SrCoMnN2 in Cc was studied in r2SCAN meta-GGA, where its largest atomic moment equals 2.55 μB and its magnetisation equals 0.00 T. Within r2SCAN meta-GGA, Ag4RuO5 in I4/m is found to have a largest atomic moment of 1.01 μB, a magnetisation of 0.00 T, a size of the spin polarisation at Fermi level of 0.00 % and a lead of parallel spins over the best other order of -61 meV per magnetic atom. Within r2SCAN meta-GGA, Cu3IrO5 in P-1 (remark: the magnetic order is undecided) is found to have a largest atomic moment of 0.61 μB, a magnetisation of 0.00 T and a size of the spin polarisation at Fermi level of 0.00 %. Within r2SCAN+U, CuTiO2 in Pmm2 is found to have a largest atomic moment of 0.51 μB, a magnetisation of 0.00 T, a size of the spin polarisation at Fermi level of 0.00 % and a lead of parallel spins over the best other order of -68 meV per magnetic atom. Au3F8 in P2_1/c was studied in r2SCAN+rVV10 (remark: the magnetic order is undecided), where its largest atomic moment equals 0.57 μB, its magnetisation equals 0.08 T and its lead of parallel spins over the best other order equals 0.0 meV per magnetic atom. Within r2SCAN meta-GGA, BaCo2NbN3 in P2_1/c is found to have a largest atomic moment of 1.44 μB, a magnetisation of 0.00 T, a size of the spin polarisation at Fermi level of 0.00 % and a lead of parallel spins over the best other order of -24 meV per magnetic atom. Fe4Rh3Pt in I4/mmm was studied in r2SCAN meta-GGA, where its largest atomic moment equals 3.41 μB, its magnetisation equals 0.00 T, its size of the spin polarisation at Fermi level equals 0.00 % and its lead of parallel spins over the best other order equals -5 meV per magnetic atom. Cu2Zn3O4 in P-3m1 was studied in r2SCAN meta-GGA (remark: the magnetic order is undecided), where its largest atomic moment equals 0.10 μB, its magnetisation equals 0.03 T and its size of the spin polarisation at Fermi level equals 82 %. Within r2SCAN+rVV10, Cr4Zr3Se12 in P3 (remark: the magnetic order is undecided) is found to have a largest atomic moment of 3.00 μB, a magnetisation of 0.24 T, a size of the spin polarisation at Fermi level of 97 % and a lead of parallel spins over the best other order of -2.7 meV per magnetic atom. Ti5As2 in Pmc21 was studied in r2SCAN+rVV10, where its largest atomic moment equals 0.40 μB, its magnetisation equals 0.00 T and its size of the spin polarisation at Fermi level equals 0.00 %. Within r2SCAN meta-GGA, La3B2 in P-31m (remark: the magnetic order is undecided) is found to have a largest atomic moment of 0.06 μB, a magnetisation of 0.01 T and a size of the spin polarisation at Fermi level of 4 %. CaV4CoInSi in P4/mbm was studied in r2SCAN meta-GGA (remark: the magnetic order is undecided), where its largest atomic moment equals 2.00 μB, its magnetisation equals 0.16 T and its size of the spin polarisation at Fermi level equals 13 %. Within r2SCAN meta-GGA, CaIr2O5 in P2/m is found to have a largest atomic moment of 0.36 μB, a magnetisation of 0.01 T and a size of the spin polarisation at Fermi level of 3 %. TiNb4S8 in P63/mmc was studied in r2SCAN meta-GGA, where its largest atomic moment equals 0.39 μB, its magnetisation equals 0.01 T, its size of the spin polarisation at Fermi level equals 67 % and its lead of parallel spins over the best other order equals 15 meV per magnetic atom. ZnNiSb2O5 in P1 was studied in r2SCAN+U+rVV10, where its largest atomic moment equals 1.67 μB, its magnetisation equals 0.00 T and its lead of parallel spins over the best other order equals -56 meV per magnetic atom. NaNi4O8 in Cmcm was studied in r2SCAN meta-GGA (remark: the magnetic order is undecided), where its largest atomic moment equals 0.82 μB, its magnetisation equals 0.08 T and its lead of parallel spins over the best other order equals 0.0 meV per magnetic atom.